{"compound": "hexagonal Ga3IrLa3Ge2", "space_group": "P-62m, No. 189", "method": "r2SCAN", "mean Bader basin volume V_Bader of La [Å^3]": 22.4, "mean Bader basin volume V_Bader of Ir [Å^3]": 25.1, "mean Bader basin volume V_Bader of Ga [Å^3]": 18.7, "mean Bader basin volume V_Bader of Ge [Å^3]": 26.9}
{"compound": "rhombohedral InLaS2", "space_group": "R3m, No. 160", "method": "r²SCAN+rVV10", "mean Bader basin volume V_Bader of La [Å^3]": 21.1, "mean Bader basin volume V_Bader of In [Å^3]": 30.6, "mean Bader basin volume V_Bader of S [Å^3]": 31.5}
{"compound": "trigonal U2PN2", "space_group": "P-3m1, No. 164", "method": "r2SCAN", "mean Bader basin volume V_Bader of U [Å^3]": 17.4, "mean Bader basin volume V_Bader of P [Å^3]": 22.7, "mean Bader basin volume V_Bader of N [Å^3]": 12.5}
{"compound": "cubic SnIrCoZr", "space_group": "F-43m, No. 216", "method": "r2SCAN", "mean Bader basin volume V_Bader of Zr [Å^3]": 12.8, "mean Bader basin volume V_Bader of Co [Å^3]": 13.6, "mean Bader basin volume V_Bader of Ir [Å^3]": 22.7, "mean Bader basin volume V_Bader of Sn [Å^3]": 17.5}
{"compound": "triclinic MoCaON2", "space_group": "P1, No. 1", "method": "r2SCAN", "mean Bader basin volume V_Bader of Ca [Å^3]": 11.8, "mean Bader basin volume V_Bader of Mo [Å^3]": 9.7, "mean Bader basin volume V_Bader of O [Å^3]": 12.6, "mean Bader basin volume V_Bader of N [Å^3]": 13.7}
{"compound": "Ti3SbN", "space_group": "C2/m", "method": "r2SCAN", "mean Bader basin volume V_Bader of Ti [Å^3]": 12.2, "mean Bader basin volume V_Bader of Sb [Å^3]": 27.7, "mean Bader basin volume V_Bader of N [Å^3]": 11.4}
{"compound": "tetragonal Mn2RbCs2Br7", "space_group": "I4/mmm, No. 139", "method": "r²SCAN+U+rVV10", "mean Bader basin volume V_Bader of Cs [Å^3]": 38.7, "mean Bader basin volume V_Bader of Rb [Å^3]": 29.0, "mean Bader basin volume V_Bader of Mn [Å^3]": 12.1, "mean Bader basin volume V_Bader of Br [Å^3]": 37.7}
{"compound": "trigonal NpRbCsCl6", "space_group": "P-31c, No. 163", "method": "r²SCAN+U", "mean Bader basin volume V_Bader of Cs [Å^3]": 40.8, "mean Bader basin volume V_Bader of Rb [Å^3]": 29.3, "mean Bader basin volume V_Bader of Np [Å^3]": 18.4, "mean Bader basin volume V_Bader of Cl [Å^3]": 36.3}
{"compound": "La2Ir4ZnSn3", "space_group": "P-4m2", "method": "r2SCAN", "mean Bader basin volume V_Bader of La [Å^3]": 21.8, "mean Bader basin volume V_Bader of Ir [Å^3]": 24.7, "mean Bader basin volume V_Bader of Zn [Å^3]": 14.1, "mean Bader basin volume V_Bader of Sn [Å^3]": 18.6}
{"compound": "monoclinic C7H6MnN4O2", "space_group": "P2_1/c, No. 14", "method": "r²SCAN+rVV10", "mean Bader basin volume V_Bader of Mn [Å^3]": 9.9, "mean Bader basin volume V_Bader of C [Å^3]": 9.5, "mean Bader basin volume V_Bader of O [Å^3]": 15.1, "mean Bader basin volume V_Bader of N [Å^3]": 13.0, "mean Bader basin volume V_Bader of H [Å^3]": 5.2}
{"compound": "LaIrSn2", "space_group": "Cmcm", "method": "r2SCAN", "mean Bader basin volume V_Bader of La [Å^3]": 22.9, "mean Bader basin volume V_Bader of Ir [Å^3]": 25.1, "mean Bader basin volume V_Bader of Sn [Å^3]": 23.6}
{"compound": "BaPt2GaGe", "space_group": "P4/nmm", "method": "r2SCAN", "mean Bader basin volume V_Bader of Ba [Å^3]": 23.8, "mean Bader basin volume V_Bader of Pt [Å^3]": 24.7, "mean Bader basin volume V_Bader of Ga [Å^3]": 15.3, "mean Bader basin volume V_Bader of Ge [Å^3]": 16.8}